Q: What does harmonic transition-state theory on r2SCAN+rVV10//rev-vdW-DF2 give for the dissociation of adsorbed Ru(CH<sub>2</sub>CHCHCH<sub>2</sub>)(CO)<sub>3</sub> to adsorbed Ru(CH<sub>2</sub>CHCHCH<sub>2</sub>)(CO)<sub>2</sub> and CO on the Ru(0001) surface with CH<sub>2</sub>CHCHCH<sub>2</sub> preadsorbed at a coverage of 1.9 nm⁻² (1.59 nm² cell) (remark: the same calculation in rev-vdW-DF2 missed its lab check on clean surfaces' barriers; may be too fast, as any rise to the separated fragments isn't counted)?
A: The log10 γ (reaction probability per gas-phase collision with the surface, no blocking by the layer, 300 °C) is 0.0.

Task: estimate the harmonic transition-state theory on RPBE//rev-vdW-DF2 result for the loss of one H atom from adsorbed HCOOH to the Mo(321) surface, leaving HCOO* and H*, at a C<sub>6</sub>H<sub>6</sub> precoverage of 1.2 per nm² (1.67 nm² cell) (remark: any barrier to entering the layer is left out).
Answer: log10 γ (reaction probability per gas-phase collision with the surface, no blocking by the layer, 300 °C) -2.2